Simulation summary

With DFT (LDA), we obtain for Ag_{Zn} in Be3ZnSe4 in P-43m, #215 (1 in 8) (remark: doubtful) a net spin magnetisation per cell of 0.001 μB and a largest local spin magnetic moment μ_spin of 0.000 μB.